Computed values

Task: estimate the PBEsol result for Ca2CdSe2F2 (P-4m2).
Answer: elastic constant C33 95.78 GPa, elastic constant C44 28.12 GPa, Poisson's ratio (Hill average) 0.292, longitudinal speed of sound in a polycrystal 4.590 km/s, transverse speed of sound in a polycrystal 2.486 km/s and elastic Debye temperature 307.0 K

Q: What does PBEsol give for Ca2Rh3Pd (R-3m)?
A: The elastic constant C33 is 225.2 GPa, the elastic constant C44 is 60.31 GPa, the Poisson's ratio (Hill average) is 0.310, the longitudinal speed of sound in a polycrystal is 5.188 km/s, the transverse speed of sound in a polycrystal is 2.720 km/s and the elastic Debye temperature is 349.2 K.

Task: estimate the PBEsol+D3 result for LiNaSO4 (I-4).
Answer: elastic constant C33 43.28 GPa, elastic constant C44 8.39 GPa, Poisson's ratio (Hill average) 0.389, longitudinal speed of sound in a polycrystal 4.823 km/s, transverse speed of sound in a polycrystal 2.059 km/s and elastic Debye temperature 291.9 K

Task: estimate the PBEsol result for Ti2V2Pt (I4/mmm).
Answer: elastic constant C33 282.2 GPa, elastic constant C44 57.65 GPa, Drude plasma energy (mean over directions) 4.159 eV, Drude plasma energy (in the basal plane) 4.648 eV, Drude plasma energy (along c) 2.948 eV and resistivity times mean free path, ρλ (mean over directions) 9.273 10⁻¹⁶ Ω m²

Q: What does HSE06 give for SrPtAl3 (I4mm)?
A: The elastic constant C33 is 136.9 GPa, the elastic constant C44 is 42.87 GPa, the Poisson's ratio (Hill average) is 0.287, the longitudinal speed of sound in a polycrystal is 4.760 km/s, the transverse speed of sound in a polycrystal is 2.603 km/s and the elastic Debye temperature is 314.1 K.

Q: What does LDA give for KNaZnTe2 (I-4m2)?
A: The elastic constant C33 is 44.11 GPa, the elastic constant C44 is 4.25 GPa, the Poisson's ratio (Hill average) is 0.339, the longitudinal speed of sound in a polycrystal is 2.878 km/s, the transverse speed of sound in a polycrystal is 1.421 km/s and the elastic Debye temperature is 155.4 K.

Q: What does PBEsol give for Ti2CrH2 (I4/mmm)?
A: The elastic constant C33 is 192.9 GPa, the elastic constant C44 is 56.01 GPa, the Poisson's ratio (Hill average) is 0.352, the longitudinal speed of sound in a polycrystal is 6.783 km/s, the transverse speed of sound in a polycrystal is 3.244 km/s and the elastic Debye temperature is 510.5 K.

Q: What does PBEsol give for Sc4O2SbTe (P-6m2)?
A: The elastic constant C33 is 198.5 GPa, the elastic constant C44 is 84.87 GPa, the Poisson's ratio (Hill average) is 0.305, the longitudinal speed of sound in a polycrystal is 5.545 km/s, the transverse speed of sound in a polycrystal is 2.939 km/s and the elastic Debye temperature is 384.7 K.

Q: What does HSE06 give for BaMgGa2Al (I-4m2)?
A: The elastic constant C33 is 82.17 GPa, the elastic constant C44 is 51.01 GPa, the Poisson's ratio (Hill average) is 0.186, the longitudinal speed of sound in a polycrystal is 4.677 km/s, the transverse speed of sound in a polycrystal is 2.904 km/s and the elastic Debye temperature is 330.5 K.

Task: estimate the PBEsol result for K2CdSiO4 (I-4).
Answer: elastic constant C33 48.24 GPa, elastic constant C44 28.74 GPa, Poisson's ratio (Hill average) 0.354, longitudinal speed of sound in a polycrystal 4.601 km/s, transverse speed of sound in a polycrystal 2.185 km/s and elastic Debye temperature 292.2 K

Q: What does HSE06 give for Pd2CuGa (P4/mmm)?
A: The elastic constant C33 is 196.6 GPa, the elastic constant C44 is 83.68 GPa, the Poisson's ratio (Hill average) is 0.325, the longitudinal speed of sound in a polycrystal is 4.835 km/s, the transverse speed of sound in a polycrystal is 2.464 km/s and the elastic Debye temperature is 341.9 K.

Q: What does PBEsol give for MgZnGeSe4 (I-4)?
A: The elastic constant C33 is 42.54 GPa, the elastic constant C44 is 25.49 GPa, the Poisson's ratio (Hill average) is 0.300, the longitudinal speed of sound in a polycrystal is 3.450 km/s, the transverse speed of sound in a polycrystal is 1.844 km/s and the elastic Debye temperature is 208.6 K.

Q: What does HSE06 give for AlZr3Ti2 (P4/mmm)?
A: The elastic constant C33 is 133.7 GPa, the elastic constant C44 is 76.45 GPa, the Poisson's ratio (Hill average) is 0.331, the longitudinal speed of sound in a polycrystal is 5.349 km/s, the transverse speed of sound in a polycrystal is 2.690 km/s and the elastic Debye temperature is 330.6 K.

Task: estimate the PBEsol result for Ti2Ta3 (R-3m).
Answer: elastic constant C33 235.6 GPa, elastic constant C44 38.97 GPa, Drude plasma energy (mean over directions) 5.661 eV, Drude plasma energy (in the basal plane) 5.595 eV, Drude plasma energy (along c) 5.791 eV and resistivity times mean free path, ρλ (mean over directions) 5.991 10⁻¹⁶ Ω m²

Q: What does PBEsol give for RhAlCu4 (P4/mmm)?
A: The elastic constant C33 is 199.3 GPa, the elastic constant C44 is 119.5 GPa, the Drude plasma energy (mean over directions) is 5.268 eV, the Drude plasma energy (in the basal plane) is 5.529 eV, the Drude plasma energy (along c) is 4.703 eV and the resistivity times mean free path, ρλ (mean over directions) is 10.13 10⁻¹⁶ Ω m².

Q: What does PBEsol give for V4InGaC2 (P-6m2)?
A: The elastic constant C33 is 307.7 GPa, the elastic constant C44 is 132.9 GPa, the Poisson's ratio (Hill average) is 0.219, the longitudinal speed of sound in a polycrystal is 7.041 km/s, the transverse speed of sound in a polycrystal is 4.223 km/s and the elastic Debye temperature is 602.8 K.

Q: What does PBEsol give for BaSr2SnN (P4/mmm)?
A: The elastic constant C33 is 55.76 GPa, the elastic constant C44 is 28.49 GPa, the Drude plasma energy (mean over directions) is 3.144 eV, the Drude plasma energy (in the basal plane) is 2.724 eV, the Drude plasma energy (along c) is 3.849 eV and the resistivity times mean free path, ρλ (mean over directions) is 18.36 10⁻¹⁶ Ω m².

Q: What does PBEsol give for CuMg2AlS4 (I-4)?
A: The elastic constant C33 is 88.34 GPa, the elastic constant C44 is 35.86 GPa, the Poisson's ratio (Hill average) is 0.347, the longitudinal speed of sound in a polycrystal is 6.158 km/s, the transverse speed of sound in a polycrystal is 2.982 km/s and the elastic Debye temperature is 366.4 K.

Task: estimate the LDA result for TiMoTe4 (P-6m2).
Answer: elastic constant C33 60.20 GPa, elastic constant C44 19.06 GPa and Poisson's ratio (Hill average) 0.279

Q: What does HSE06 give for HfCuZn6 (P4/mmm)?
A: The elastic constant C33 is 133.2 GPa, the elastic constant C44 is 59.52 GPa, the Poisson's ratio (Hill average) is 0.292, the longitudinal speed of sound in a polycrystal is 4.276 km/s, the transverse speed of sound in a polycrystal is 2.317 km/s and the elastic Debye temperature is 311.1 K.

Task: estimate the PBEsol result for KAlC2O6 (R-3).
Answer: elastic constant C33 59.57 GPa, elastic constant C44 20.73 GPa, Poisson's ratio (Hill average) 0.258, longitudinal speed of sound in a polycrystal 6.508 km/s, transverse speed of sound in a polycrystal 3.717 km/s and elastic Debye temperature 546.3 K

Q: What does r2SCAN give for Cu3In3SeS5 (P31m)?
A: The elastic constant C33 is 131.1 GPa, the elastic constant C44 is 14.98 GPa, the Poisson's ratio (Hill average) is 0.356, the longitudinal speed of sound in a polycrystal is 4.413 km/s, the transverse speed of sound in a polycrystal is 2.085 km/s and the elastic Debye temperature is 249.9 K.

Q: What does PBEsol give for RuCuIn (P4/nmm)?
A: The elastic constant C33 is 186.9 GPa, the elastic constant C44 is 77.45 GPa, the Poisson's ratio (Hill average) is 0.322, the longitudinal speed of sound in a polycrystal is 4.881 km/s, the transverse speed of sound in a polycrystal is 2.502 km/s and the elastic Debye temperature is 339.4 K.

Task: estimate the PBEsol result for BaAuGe3 (I4mm).
Answer: elastic constant C33 113.3 GPa, elastic constant C44 46.68 GPa, Drude plasma energy (mean over directions) 4.902 eV, Drude plasma energy (in the basal plane) 5.735 eV, Drude plasma energy (along c) 2.515 eV and resistivity times mean free path, ρλ (mean over directions) 19.71 10⁻¹⁶ Ω m²